Simulation summary

trigonal SrZrWO6 (P312, trigonal) was studied in GGA-PBEsol, where its electron band mass equals 2.23 mₑ.